Simulation summary

r2SCAN+SOC run on MgZrGa2 [#123], Zn substituting for Ga (Zn(Ga)), 1 in every 16 substituted finished: DOS within ~0.4 eV of E_F = 0.287 states/eV per atom
LDA run on BaSr4O5(010) surface [#12], film 7.3 angstroms in thickness finished: conduction band minimum below the vacuum level = 0.57 eV
PET-OMat-S (machine-learned potential) run on TaMo10(100) surface [#12], film 11.2 angstroms in thickness finished: specific surface energy = 3.13 J/m2
PBEsol run on RbBrF6(11-20) surface [#166], film 3.9 angstroms in thickness finished: specific surface energy = 0.07 J/m2
r²SCAN run on Hf2Si [#140], In substituting for Si (In(Si)), 1 in every 8 substituted finished: length of lattice vector a = 6.610 angstrom, unit-cell parameter c = 5.218 angstrom, average nearest-neighbor distance at the 10-coordinate dopant site = 2.843 angstrom, ΔV/V (per-atom volumes) = 2.528 %
HSE06 run on In4GaTe3Se2(11-20) surface [#166], film 6.3 angstroms in thickness (remark: doubtful: it includes the strain energy of another functional's geometry) finished: specific surface energy = 0.22 J/m2
PBEsol run on AlB2-type YSi2, Ir substituting for Si (Ir(Si)), 1 in every 24 substituted (remark: doubtful) finished: substitution energy = -2.47 eV
r2SCAN+SOC run on HfNb2VC4(100) surface [#139], film 6.6 angstroms in thickness (remark: doubtful: it includes the strain energy of another functional's geometry) finished: specific surface energy = 1.48 J/m2
r²SCAN run on PtAu3In2(100) surface [#12], film 6.3 angstroms in thickness finished: ⟨d_NN⟩ = 2.688 angstrom, z_max − z_min of the slab's atomic positions = 5.724 angstrom, closest atom–atom distance = 2.634 angstrom
r²SCAN run on PtAuAg2 [R-3m] (remark: doubtful) finished: DOS within ~0.4 eV of E_F = 0.363 states/eV per atom
r2SCAN+SOC run on Mg4Pt2Ag [#166] finished: DOS within ~0.2 eV of E_F = 0.322 states/eV per atom
LDA run on Sr3TaGa2O9 [#164], Si substituting for Ga (Si(Ga)), 1 in every 4 substituted finished: DOS within ~0.4 eV of E_F = 0.308 states/eV per atom
PBEsol run on Gd3Au3Bi4 [#220], Sn substituting for Bi (Sn(Bi)), 1 in every 16 substituted finished: maximum atom-resolved spin moment = 6.937 Bohr magnetons
r²SCAN run on Ti3W4(100) surface [#42], film 7.9 angstroms in thickness finished: calculated energy band gap = 0.00 eV
r²SCAN run on Zr3RhCo2Ga3 [#189] finished: DOS within ~0.2 eV of E_F = 0.641 states/eV per atom
BEEF-vdW run on CaMg3Zn(010) surface [#11], film 8.5 angstroms in thickness finished: calculated energy band gap = 0.00 eV
r2SCAN+D4 run on Cd4ZnSeTe4(010) surface [#8], film 8.9 angstroms in thickness finished: ionization energy = 5.62 eV
r²SCAN run on TbPt2In [P63/mmc] finished: net magnetization = 1.53 μB per atom
HSE06 run on GaAl7P8 [#111] finished: length of lattice vector a = 5.476 angstrom, unit-cell parameter c = 10.95 angstrom
HSE06 run on Co2Ni7, (11-20) film, about 8 Å thick ({211} on the underlying cubic axes), with Al for the outermost Ni finished: DOS within ~0.2 eV of E_F = 0.245 states/eV per atom, spin polarization near the Fermi level = -14.34 %, maximum atom-resolved spin moment = 2.054 Bohr magnetons
r²SCAN run on Mg3Zr4(0001) surface [#176], film 12.4 angstroms in thickness finished: ⟨d_NN⟩ = 3.052 angstrom, z_max − z_min of the slab's atomic positions = 10.27 angstrom, closest atom–atom distance = 2.993 angstrom
vdW-DF3-opt1 run on Ag4SnSb [P4/mmm], (110) surface, 10.5 Å film finished: DOS within ~0.2 eV of E_F = 0.302 states/eV per atom
r²SCAN run on ZrCoC [#189] finished: length of lattice vector a = 6.036 angstrom, unit-cell parameter c = 3.258 angstrom, density = 7.857 g/cm3, ⟨d_NN⟩ = 2.306 angstrom, closest atom–atom distance = 2.178 angstrom
HSE06 run on Eu2CN2Cl2(010) surface [#12], film 10.3 angstroms in thickness finished: net magnetization = 2.00 μB per atom
WC run on Ni2CuAl [Pmmm], (110) surface, 10.3 Å film (remark: doubtful: it includes the strain energy of another functional's geometry) finished: specific surface energy = 1.84 J/m2
PBEsol run on Mg2HgZnS4 [#160] (remark: doubtful) finished: static k value = 9.9
SevenNet-0+D3(BJ) (machine-learned potential) run on KGeF2I [#11] (remark: doubtful: it relaxed to a cell whose proportions differ from the given one's by over 8%) finished: Debye temperature Θ_D from the average sound velocity = 159.4 K
r²SCAN run on Co2FeAl [#225], Pt substituting for Co (Pt(Co)), 1 in every 16 substituted finished: length of lattice vector a = 5.699 angstrom, average nearest-neighbor distance at the 8-coordinate dopant site = 2.540 angstrom, ΔV/V (per-atom volumes) = 2.128 %
r²SCAN run on Sc4RhPdGa2 [#166], Y substituting for Sc (Y(Sc)) (next to 4 Ga, 3 Pd and 1 Rh), 1 in every 16 substituted finished: substitution energy = 0.24 eV
PBEsol run on cubic perovskite BaMoO3, Ce substituting for Ba (Ce(Ba)), Ce doping level: 12.5% finished: DOS within ~0.4 eV of E_F = 0.686 states/eV per atom
r²SCAN run on TiV3O8 [#71] finished: density = 4.574 g/cm3, ⟨d_NN⟩ = 1.917 angstrom, length of lattice vector a = 5.749 angstrom, lattice parameter b = 6.427 angstrom, unit-cell parameter c = 6.459 angstrom, mean nearest-neighbour (NN) distance of vanadium for a coordination number of 6 = 1.922 angstrom
WC run on MnFe2PtNi4 [#38] finished: DOS within ~0.4 eV of E_F = 0.872 states/eV per atom, spin polarization near the Fermi level = -36.68 %, maximum atom-resolved spin moment = 3.397 Bohr magnetons